Calculated properties

B2 VRu (Pm-3m) by LDA => elastic constant C44 111.7 GPa, Poisson's ratio (Hill average) 0.363, longitudinal speed of sound in a polycrystal 6.422 km/s, transverse speed of sound in a polycrystal 2.980 km/s, elastic Debye temperature 426.9 K
CrRh₄CuAl₂ (P4/mmm, #123) by SevenNet-l3i5 (machine-learned potential) => elastic constant C44 105.2 GPa, Poisson's ratio (Hill average) 0.357, longitudinal speed of sound in a polycrystal 5.817 km/s, transverse speed of sound in a polycrystal 2.745 km/s, elastic Debye temperature 387.2 K
PuZn₂ (Fd-3m, #227) by PBEsol => elastic constant C44 27.50 GPa, largest spin moment on one atom 4.985 μB, Poisson's ratio (Hill average) 0.304, longitudinal speed of sound in a polycrystal 3.313 km/s, transverse speed of sound in a polycrystal 1.758 km/s, elastic Debye temperature 224.1 K
Hf3Sn (Pm-3m) by r2SCAN => elastic constant C44 90.41 GPa, Poisson's ratio (Hill average) 0.292, longitudinal speed of sound in a polycrystal 3.919 km/s, transverse speed of sound in a polycrystal 2.124 km/s, elastic Debye temperature 254.0 K
SrNiCuSi (P63mc) by MACE-MPA-0 (machine-learned potential) => elastic constant C44 15.20 GPa, Poisson's ratio (Hill average) 0.284, longitudinal speed of sound in a polycrystal 4.600 km/s, transverse speed of sound in a polycrystal 2.525 km/s, elastic Debye temperature 311.8 K
Ga₇AlP₄As₄ (R3m, #160) by SevenNet-l3i5 (machine-learned potential) => elastic constant C44 30.16 GPa, Poisson's ratio (Hill average) 0.276, Vickers hardness (empirical estimate) 5.191 GPa, longitudinal speed of sound in a polycrystal 5.029 km/s, transverse speed of sound in a polycrystal 2.795 km/s, elastic Debye temperature 330.1 K
Ga₅N₂PSb₂ (R3m, #160) by PET-MAD-S 1.6 (machine-learned potential) => elastic constant C44 31.90 GPa, Poisson's ratio (Hill average) 0.344, longitudinal speed of sound in a polycrystal 4.394 km/s, transverse speed of sound in a polycrystal 2.142 km/s, elastic Debye temperature 266.3 K
HfV4CN4 (R3m) by MACE-MPA-0 (machine-learned potential) => elastic constant C44 113.8 GPa, Poisson's ratio (Hill average) 0.311, longitudinal speed of sound in a polycrystal 7.062 km/s, transverse speed of sound in a polycrystal 3.700 km/s, elastic Debye temperature 583.6 K
In8N7Sb (P-4m2) by GFN1-xTB (tight binding) => elastic constant C44 5.70 GPa, Poisson's ratio (Hill average) 0.418, Vickers hardness (empirical estimate) 1.838 GPa, longitudinal speed of sound in a polycrystal 3.677 km/s, transverse speed of sound in a polycrystal 1.383 km/s, elastic Debye temperature 176.4 K
InB₃Al₄N₈ (R3m, #160) by PET-OMat-S (machine-learned potential) => elastic constant C44 80.39 GPa, Poisson's ratio (Hill average) 0.386, Vickers hardness (empirical estimate) 7.734 GPa
NaIn3Sb2Te2 (P-4m2) by PBEsol => elastic constant C44 5.18 GPa, Poisson's ratio (Hill average) 0.371, longitudinal speed of sound in a polycrystal 2.916 km/s, transverse speed of sound in a polycrystal 1.322 km/s, elastic Debye temperature 133.9 K
YHfCoGe₂ (I-4m2, #119) by MACE-MPA-0 (machine-learned potential) => elastic constant C44 50.78 GPa, Poisson's ratio (Hill average) 0.298, longitudinal speed of sound in a polycrystal 4.495 km/s, transverse speed of sound in a polycrystal 2.413 km/s, elastic Debye temperature 302.6 K
NiPt₅Zn₄ (P4/mmm, #123) by PBEsol => elastic constant C44 95.99 GPa, Poisson's ratio (Hill average) 0.343, longitudinal speed of sound in a polycrystal 4.449 km/s, transverse speed of sound in a polycrystal 2.173 km/s, elastic Debye temperature 303.4 K
Ni₁₂AlBi₃ (P4/mmm, #123) by SevenNet-0 (machine-learned potential) => elastic constant C44 52.33 GPa, Poisson's ratio (Hill average) 0.348, longitudinal speed of sound in a polycrystal 4.422 km/s, transverse speed of sound in a polycrystal 2.135 km/s, elastic Debye temperature 302.0 K
Ta₂RuSi₂ (P4/mbm, #127) by r2SCAN => elastic constant C44 131.7 GPa, Poisson's ratio (Hill average) 0.258, longitudinal speed of sound in a polycrystal 5.995 km/s, transverse speed of sound in a polycrystal 3.425 km/s, elastic Debye temperature 459.7 K
InGa3BAs5 (R3m) by PET-MAD-S 1.6 (machine-learned potential) => elastic constant C44 37.27 GPa, Poisson's ratio (Hill average) 0.251, Vickers hardness (empirical estimate) 6.245 GPa, longitudinal speed of sound in a polycrystal 4.816 km/s, transverse speed of sound in a polycrystal 2.777 km/s, elastic Debye temperature 327.8 K